1. CrCo2Ir (Cmcm, #63), 193Ir Mössbauer spectrum: r2SCAN iridium quadrupole splitting Δ 1.37 mm/s, Ir-site Vzz 8.86 ×10²¹ V/m², iridium electric field gradient (EFG) asymmetry parameter 0.06
2. Ca2AuSi (P21/m), 197Au Mössbauer spectrum: r2SCAN gold quadrupole splitting Δ 5.39 mm/s, Au-site Vzz 44.8 ×10²¹ V/m², gold electric field gradient (EFG) asymmetry parameter 0.93
3. BaPtAuAl5 (Imm2, #44), 197Au Mössbauer spectrum: r2SCAN gold quadrupole splitting Δ -0.24 mm/s, Au-site Vzz -2.27 ×10²¹ V/m², gold electric field gradient (EFG) asymmetry parameter 0.29
4. YZr2Ir2In3 (Amm2, #38), 193Ir Mössbauer spectrum: r2SCAN iridium quadrupole splitting Δ 4.40 mm/s, Ir-site Vzz 28.5 ×10²¹ V/m², iridium electric field gradient (EFG) asymmetry parameter 0.13
5. Mg3IrPd2In3 (P-62m, #189), 193Ir Mössbauer spectrum: r2SCAN iridium quadrupole splitting Δ 2.25 mm/s, Ir-site Vzz 14.6 ×10²¹ V/m², iridium electric field gradient (EFG) asymmetry parameter 0.00
6. La3AuGa2 (P4/mmm, #123), 197Au Mössbauer spectrum: r2SCAN gold quadrupole splitting Δ -0.24 mm/s, Au-site Vzz -2.27 ×10²¹ V/m², gold electric field gradient (EFG) asymmetry parameter 0.00
7. AuScSnS3 (Pnma), 197Au Mössbauer spectrum: r2SCAN gold quadrupole splitting Δ -4.94 mm/s, Au-site Vzz -46.6 ×10²¹ V/m², gold electric field gradient (EFG) asymmetry parameter 0.00
8. Pb2AuUS5 (Cmc2_1, #36), 197Au Mössbauer spectrum: r²SCAN+rVV10 gold quadrupole splitting Δ -2.54 mm/s, Au-site Vzz -21.9 ×10²¹ V/m², gold electric field gradient (EFG) asymmetry parameter 0.77
9. Sr6IrAu2 (Pnnm), 197Au Mössbauer spectrum: r2SCAN gold quadrupole splitting Δ 0.43 mm/s, Au-site Vzz 4.02 ×10²¹ V/m², gold electric field gradient (EFG) asymmetry parameter 0.19
10. BiAuS2 (R-3m, #166), 197Au Mössbauer spectrum: r²SCAN+rVV10 gold quadrupole splitting Δ -5.12 mm/s, Au-site Vzz -48.3 ×10²¹ V/m², gold electric field gradient (EFG) asymmetry parameter 0.00
11. Ca2Ir2Al3 (C2/m), 193Ir Mössbauer spectrum: r2SCAN iridium quadrupole splitting Δ -4.21 mm/s, Ir-site Vzz -26.8 ×10²¹ V/m², iridium electric field gradient (EFG) asymmetry parameter 0.35
12. EuAuIn4 (Cmcm, #63), 197Au Mössbauer spectrum: r2SCAN gold quadrupole splitting Δ 0.36 mm/s, Au-site Vzz 3.41 ×10²¹ V/m², gold electric field gradient (EFG) asymmetry parameter 0.16